crystal  space group  lab value  method  formation energy [eV/atom]
Ni6Ga2B  Fm-3m, cubic  -  DFT (PBE)  -0.33
CNSeI  Pnma, orthorhombic  -  r²SCAN+D4  0.48
HfGaAl  I4_1/amd, tetragonal  -  r2SCAN meta-GGA  -0.47
LaIrSi3  I4mm, tetragonal  -  DFT (PBE)  -0.85
PrHg4Zn2  I4/mmm, tetragonal  -  r2SCAN meta-GGA  -0.17
perchlorate of potash (KClO4)  P6_222, hexagonal  KClO4 (Pnma): formation enthalpy -103.2 kcal/mol, or -0.7459 eV/atom (single crystal, 298 K)  DFT (PBE)  -0.63
ErBi2O4Cl  P4/mmm, tetragonal  -  DFT (PBE)  -2.04
Ca5Si2N6  C2/m, monoclinic  -  r2SCAN meta-GGA  -1.33